First-principles data

[PBE] 2H delafossite copper indium oxide, neutral Va_In, 32-atom cell, μi = μi(pure element): defect formation enthalpy ΔHf = 5.7 eV
[PET-OMat-S (machine-learned potential)] CdMnTe2 (Pmn21, #31) (remark: not the ground state): volume = 34 A^3/atom